rhombohedral germanium telluride (GeTe) (space group #160), polar rhombohedral structure, in biaxial tension in (10-10), equal strains in the plane, free along its normal by DFT (r2SCAN) -> interatomic distance of the most elongated Ge-Te neighbor pair at 0% applied biaxial strain 3.297 Å, interatomic distance of the most elongated Ge-Te neighbor pair at 0.8% applied biaxial strain 3.331 Å, interatomic distance of the most elongated Ge-Te neighbor pair at 2% applied biaxial strain 3.379 Å, interatomic distance of the most elongated Ge-Te neighbor pair at 4% applied biaxial strain 3.459 Å
amorphous In-Ga-Zn-O (In:Ga:Zn = 3:2:1), O atom (bonded to 1 In and 2 Ga at 1.83 to 2.11 Å), non-defective cell, melt-quench realization 5 by HSE06 on r2SCAN geometries (remark: such values missed their lab check; a learned potential made the glass) -> oxygen-17 quadrupolar coupling C_Q 5.08 MHz
amorphous Al₂O₃ with a surface OH density of 7.2 nm⁻², C atom (bonded to 3 H and N; one of 4 alike) of intact adsorbed W(NtBu)2(NMe2)2, 0.45 nm⁻² coverage by r2SCAN ΔSCF on r2SCAN+rVV10 geometries (remark: its lab check passed, but had no case like this; one small patch, and a learned potential made the glass; the surface is metastable, as it has a lower form; at best metastable, as a reacted form is lower) -> BE(C 1s) relative to E_vac of the surface prior to adsorption (single-line experimental calibration) 290.00 eV
Zn-doped BAs (F-43m, 6.25% of B sites substituted, 2.3×10²¹ cm⁻³), neutral dopants in a periodic supercell, undoped r2SCAN lattice parameters, without SOC by DFT (r2SCAN) (remark: not checked against measurements) -> hole–dopant coupling strength (RMS matrix element × cell volume, Δk = 0.93 Å⁻¹, 0.52 eV from the VBM) 130 eV Å³
β-gallium oxide (space group #12), substitutional vanadium on the gallium site, charge +1, spin 1/2, on the Ga site with 6 O at a mean 2.00 Å, about Cs symmetry, nucleus: Ga with 4 O at 1.82 to 1.87 Å, 3.32 Å from the atom with the most spin, mean of 2 alike by r2SCAN on HSE06 geometries -> ⁶⁹Ga quadrupole coupling constant 17.0 MHz, atomic spin population (Voronoi partitioning) 0.005 electrons
bond scission in adsorbed CH₃CCH₂ yielding CH₃CCH* + H* on the Ni/Si termination of NiSi(010) (Miller indices for b < a < c) by harmonic transition-state theory on RPBE//rev-vdW-DF2 -> log10 k_fwd (s⁻¹) at 200 °C 7.4, log10 k_fwd (s⁻¹) at 300 °C 8.4, log10 k_fwd (s⁻¹) at 400 °C 9.1, log10 kb (s⁻¹ per site, unit coverages) at 300 °C 5.8
a-HfO₂/a-Al₂O₃ stack, O atom (bonded to 1 Al at 1.74 Å and 2 Hf at 1.99 to 2.76 Å; 3.2 Å from the defect's centre; 1.3 Å into the amorphous Al2O3 from the interface) at an O vacancy (charge -2; 0.5 Å into the amorphous Al2O3 from the interface) in a stack by r2SCAN ΔSCF on HSE06 geometries (remark: atoms' shifts narrowly missed their lab check; one small model of the interface) -> O 1s chemical shift from the average binding energy in the bulk-like region of the amorphous Al₂O₃ in the absence of the defect -1.14 eV
amorphous SiO₂ surface with 4.1 OH groups per nm², band of the C-C stretch of CH2 bonded to C and Si (mixed with the C-C stretch of CH3 bonded to C; one mode per cell) at the reacting site after the step O-H* + Si(nPr)Cl3 → O-Si(nPr)Cl2* + HCl, supercell cross-section 1.5 nm² by rev-vdW-DF2 (remark: not checked against measurements; one small patch, and a learned potential made the glass; the product may have lower forms) -> IR intensity per cell with the field normal to the surface 10 km/mol
gaseous Sc(allyl)3, name: tris(allyl)scandium by B2GP-PLYP-D3(BJ)//ωB97X-D3(BJ) (remark: not checked against measurements) -> first vertical ionization energy 7.52 eV, AIE 7.16 eV, adiabatic electron affinity (EA_a) 0.39 eV, vertical detachment energy of the anion 0.54 eV
surface reaction (CH₃)₂NNH₂* → CH₃N(CH₂)NH₂* + H* over Rh(111) in the presence of 1.9 adsorbed acac groups per nm², 1.57 nm² cell, acac: acetylacetonate by RPBE//rev-vdW-DF2 (remark: the barrier may be too high, as the path starts above the reactants' lowest state) -> activation energy (Ea) relative to the adsorbed reactant state 0.95 eV
MoSi2 (space group P6222), C40 structure, in shear on (11-21) along [1-100], other stresses relaxed by DFT-PBEsol (remark: treated as a metal, though r2SCAN gives it a small gap) -> shear force per unit deformed area at 21% shear strain 23.5 GPa, shear force per unit deformed area at 22.8% shear strain 23.1 GPa, shear force per unit deformed area at 24.5% shear strain 22.3 GPa
CoH(PF₃)₄* on Co/Si-terminated CoSi(100) precovered with 5.1 P*/nm², cell cross-section 1.56 nm^2 by optB88-vdW//rev-vdW-DF2 (remark: the same calculation in rev-vdW-DF2 missed its lab check on clean surfaces) -> E_ads (negative if bound) -0.76 eV, coverage-induced change in adsorption energy from the clean surface (positive if weaker) 0.19 eV
the reaction MoCl5* → MoCl4* + Cl* on Mo(321) precovered with 10.8 H per nm², 1.11 nm² cell by harmonic transition-state theory on optB88-vdW//rev-vdW-DF2 (remark: the same calculation in rev-vdW-DF2 missed its lab check on clean surfaces' barriers; the saddle has no imaginary mode on a rigid slab; the layer rearranges into a higher form than its reference, and a lower one may exist; any barrier to entering the layer is left out; may be too fast, as any rise to the separated fragments isn't counted; further bonds break past the saddle) -> log₁₀ of the reaction probability per gas-surface collision at 300 °C, without blocking by the layer 0.0
hydroxylated hexagonal La2O3(0001), with 10.0 OH per nm², surface O atom (bonded to 2 La, and to Ta of the adsorbate; 0.2 Å above the adsorbate-free surface's top heavy atom) beside the adsorbed product of the step O-H* + TaCl5 → O-TaCl4* + HCl, coverage 0.83 per nm² by r2SCAN on r2SCAN+rVV10 geometries (remark: one of several forms of this termination; the surface is metastable, as it has a lower form; the product may have lower forms) -> O Bader charge (ground state) -1.02 e
diamond-cubic germanium, tin–hydrogen complex (Sn_Ge–Hᵢ), at the measured lattice, charge 0, spin 1/2, about C3v symmetry, nucleus: Ge with 4 Ge at 2.45 Å, 6.26 Å from the atom with the most spin, mean of 3 alike by PBEsol on HSE06 geometries (remark: this charge is never the stable one; not a gapped ground state in this method; sensitive to the k-mesh) -> atomic spin population (Voronoi partitioning) 0.008 electrons
silicon-I, aluminum–antimony complex (Al_Si–Sb_Si), ground-state configuration in each charge state by hybrid DFT (HSE06) -> lowest principal elastic dipole moment at charge 0 (positive sign: defect expands the lattice) 9.3 eV, P2 (q = 0), elastic dipole tensor eigenvalue with P1 ≤ P2 ≤ P3 (positive for expansion) 10.2 eV, largest principal value of the elastic dipole tensor in charge state 0 (positive for lattice expansion) 10.2 eV
zinc-blende InP (space group F-43m), P on In's site next to P on In's site, charge 0, C1 symmetry, local vibrational mode: the 12th highest of 15 found about its light atoms, shared by the defect's P and P, in a phonon gap by DFT (r2SCAN) (remark: its lab check passed, but had no case like this; further local modes may be missing) -> harmonic wavenumber ν̃ 213 cm^-1
ZB gallium arsenide, substitutional palladium on the gallium site (Pd_Ga), charge -1, spin 1, about C3v symmetry, nucleus: Pd with 4 As at 2.44 to 2.46 Å, part of the defect and with the most spin by PBEsol on HSE06 geometries (remark: transition-metal guests' couplings missed their lab check; the ground state is unsure; sensitive to the k-mesh; the orbital term is left out, and may be large) -> ¹⁰⁵Pd isotropic hyperfine coupling constant A_iso 11.0 MHz, ¹⁰⁵Pd axial hyperfine constant b (with A∥ = a + 2b) 8.62 MHz
wurtzite gallium nitride, boron–boron complex (B_Ga–B_Ga), charge +1, C1 symmetry, local vibrational mode: the highest of 13 found about its light atoms by PBEsol at r2SCAN's lattice (remark: further local modes may be missing) -> harmonic wavenumber ν̃ 942 cm^-1
amorphous In-Ga-Zn-O (In:Ga:Zn = 5:1:3), O atom (neighbours Zn at 1.98 Å (which has 4 O), In at 2.19 Å (5 O), In at 2.30 Å (4 O), In at 2.34 Å (6 O); 3.65 Å from the defect) at an O vacancy (charge 0; the missing O was bonded to 2 In and 2 Zn; nearest metals Zn at 1.5 Å, In at 1.9 Å, In at 2.0 Å, Zn at 2.9 Å and Zn at 3.5 Å) by r2SCAN with half a core hole (remark: such values missed their lab check; a learned potential made the glass; the structure isn't a minimum in HSE06) -> defect-induced shift of the same atom's O K-edge onset -0.32 eV, centre-of-gravity shift of the O K-edge absorption spectrum with respect to the same atom in the defect-free cell 0.03 eV
a-SiO₂/a-InGaZnO₄ stack (model 2), Si atom (bonded to 1 H at 1.53 Å and 3 O at 1.58 to 1.60 Å; bonded to the added H; 3.4 Å into the amorphous SiO2 from the interface) at an O vacancy with added 2 H (charge +2; 1.1 Å into the amorphous SiO2 from the interface) in a stack by r2SCAN ΔSCF on HSE06 geometries (remark: atoms' shifts narrowly missed their lab check; one small model of the interface; the frozen core made Si's shifts 12% too large in test molecules) -> Si 2p core-level shift (CLS) referenced to the same atom in the defect-free cell 1.65 eV
the gas-phase protolysis Al(CH3)2Cl + (CH3)3CNH2 → Al((CH3)3CNH)(CH3)2 + HCl by collision-limit rate theory on r2SCAN-D4//ωB97X-D3(BJ) (remark: the same calculation in ωB97M-V missed its lab check on rates; no saddle was found, and the real rate may be far lower) -> upper bound on log10(k∞/cm³ molecule⁻¹ s⁻¹) at 100 °C -22.2, upper bound on log10(k∞/cm³ molecule⁻¹ s⁻¹) at 200 °C -19.8, upper bound on log10(k∞/cm³ molecule⁻¹ s⁻¹) at 300 °C -18.3, upper bound on log10(k∞/cm³ molecule⁻¹ s⁻¹) at 400 °C -17.2
N diffusion along the Σ7 (321)[-111] symmetric tilt grain boundary in bcc Ta by DFT-PBEsol (remark: the same calculation in r2SCAN missed its lab check) -> Em of interstitial N along [-111] 1.30 eV, Em of interstitial N along [1-45] 2.21 eV
(2×2)-O_fcc/Pt(111) at θ_O = 0.25, surface Pt atom (bonded to 9 Pt, and to C of the adsorbate; 1.0 Å below the adsorbate-free surface's top heavy atom; one of 2 alike) beside the adsorbed product of the step Pt(MeCp)Me3 → C9H15Pt* + H* (Pt(MeCp)Me3 dissociates at a C-H bond of the ring's methyl), 0.94 nm⁻² coverage by RPBE ΔSCF on r2SCAN+rVV10 geometries (remark: its lab check passed, but had no case like this; the program warned about the relaxation's electronic state; the product may have lower forms) -> Pt 4f7/2 binding energy (referenced to the Fermi level, calibrated to one measured line) 71.16 eV, binding energy offset of the platinum 4f7/2 photoemission peak from the substrate's own peak 0.10 eV
CuI(110), reaction Cu* + I* + PMe3(g) → Cu vacancy + CuI(PMe3)(g) at a top Cu atom (originally bonded to 3 I), 1.52 nm² cell by RPBE//r2SCAN+rVV10 (remark: not checked against measurements; includes a rearrangement of the surface; the vacancy's form may be peculiar to r2SCAN+rVV10) -> overall energy of reaction per atom etched -0.18 eV
cubic Zn₇MgSe₈ (space group #216), substitutional sodium on the zinc site (Na_Zn), ordered alloy, 24g site, 4 Se neighbours at a mean 2.46 Å by r2SCAN with HSE06 band edges (remark: a further charge may be stable; this method missed its lab check) -> maximum stable charge state 0.00 e, lower limit of the stable charge states -1 e
monoclinic HfO2 (space group P21/c), Lu on Hf's site next to Nb on Hf's site, charge -1, spin 1/2, about C1 symmetry, nucleus: Hf with 7 O at 2.06 to 2.25 Å, 3.44 Å from the atom with the most spin by r2SCAN on HSE06 geometries (remark: hardly checked against measurements for such a metal; the isotropic part lacks core polarization) -> ¹⁷⁷Hf isotropic hyperfine parameter a_iso 8.22 MHz, axial part (A∥ − A_iso)/2 of the ¹⁷⁷Hf hyperfine tensor -0.19 MHz
Zn/Ti co-substituted AlN in the layered hexagonal phase, kept flat, with cation-site fractions of 8.33% and 8.33%, respectively, epitaxially strained to the (0001) plane of the wurtzite phase at +2% biaxial strain, single Al₄₀Zn₄Ti₄N₄₈ SQS by r2SCAN+rVV10 (remark: not checked against measurements) -> unit-cell edge length a 3.200 Å, c-axis lattice parameter 4.357 Å
hexagonal (wurtzite) ZnO(10-10), starting from the bare surface, with 2 Cl in place of O at 1.5 per nm², recoil ejection of ZnCl from the surface, Zn at z_top − 2.85 Å (z_top = highest atom), ZnCl kicked as one unit along the outward normal with its shared ligands, bonded to the surface via 2 Zn-O, 1 Zn-Cl and 2 Cl-Zn, A = 1.34 nm², T = 0 K, 6.541 eV recoil, single trajectory, fragment = kicked atoms + ligands that went with them − any that came off by r2SCAN molecular dynamics -> magnetic moment within the departing fragment's atomic spheres at 15.69 fs 0.00 μ_B, magnetic moment within the departing fragment's atomic spheres at 33.17 fs 0.00 μ_B, magnetic moment within the departing fragment's atomic spheres at 51.17 fs 0.00 μ_B, magnetic moment within the departing fragment's atomic spheres at 72.17 fs 0.00 μ_B, magnetic moment within the departing fragment's atomic spheres at 99.17 fs 0.00 μ_B, magnetic moment within the departing fragment's atomic spheres at 129.17 fs 0.00 μ_B
orthorhombic ZnMgO₂ (space group #26), substitutional gold on the magnesium site (Au_Mg), chemically ordered alloy by DFT (r2SCAN) -> nearest-neighbour Au–O distance, charge state +2 2.01 Å, off-center displacement of Au (charge state +2) 0.43 Å, nearest-neighbour Au–O distance, charge state 0 2.05 Å, off-center displacement of Au (charge state 0) 0.60 Å, nearest-neighbour Au–O distance, charge state -1 2.06 Å, off-center displacement of Au (charge state -1) 0.78 Å
amorphous In-Ga-Zn-O (In:Ga:Zn = 1:1:2), O atom (of those within 4 Å) whose 1s level changes most at an O vacancy (charge +2) by LAK with a full core hole on r2SCAN geometries (remark: such values missed their lab check; a learned potential made the glass; some sites aren't minima in HSE06; most sites include a lasting rearrangement of the glass) -> E_onset(defect) − E_onset(defect-free) for the O K edge of the same atom, averaged over 35 sites -0.26 eV, minimum signed shift among 35 sites of the O K-edge NEXAFS onset from that of the same atom in the defect-free cell -1.41 eV, O K-edge XANES onset shift vs. the same atom without the defect (max of 35 sites) 0.98 eV, site-to-site variation in the shift of the oxygen K-edge onset (1σ, 35 sites) 0.45 eV, avg. O K-edge XAS ΔE_onset (3 sites bonded to 1 Ga + 2 Zn, ref. same atom without defect) -0.74 eV, avg. O K-edge XAS ΔE_onset (5 sites bonded to 1 Ga + 3 Zn, ref. same atom without defect) 0.13 eV
gaseous ZnMe(Me-amd), name: (N,N'-dimethylacetamidinato)(methyl)zinc by G0W0@ωB97X-D3(BJ)//ωB97X-D3(BJ) (remark: not checked against measurements) -> binding energy of occupied level 14 counted down from the HOMO, degenerate levels counted once 16.5 eV, binding energy of occupied level 15 counted down from the HOMO, degenerate levels counted once 16.5 eV, binding energy of occupied level 16 counted down from the HOMO, degenerate levels counted once 17.3 eV, binding energy of occupied level 17 counted down from the HOMO, degenerate levels counted once 21.1 eV, binding energy of occupied level 18 counted down from the HOMO, degenerate levels counted once 21.2 eV, binding energy of occupied level 19 counted down from the HOMO, degenerate levels counted once 22.9 eV